Calculated properties

When the Si-Li pair (Si_Ga–Li_Ga) in alpha-GaN (charge 0, spin 1/2, about Cs symmetry, nucleus: Ga with 4 N at 1.93 to 1.95 Å, 1.94 Å from the atom with the most spin) is calculated with DD-PBE0 on HSE06 geometries, the CQ(⁶⁹Ga) is 13.7 MHz and the N↑ − N↓ in the atom's Voronoi cell is -0.004 electrons.